Simulation summary

r2SCAN on HSE06 geometries gives a complex of a fluorine substitutional on oxygen and a magnesium substitutional on hafnium in ferroelectric orthorhombic HfO$_{2}$ (charge 0, spin 1/2, on the O site with 3 Hf at a mean 2.10 Å, about C1 symmetry, nucleus: O with 3 Hf at 2.02 to 2.21 Å, 2.6 Å from the atom with the most spin) (remark: this charge is never the stable one; the electron may be partly the host's own) a quadrupole coupling eQVzz/h of ¹⁷O of 1.79 MHz and a net spin on the atom (in its Voronoi cell) of 0.083 electrons.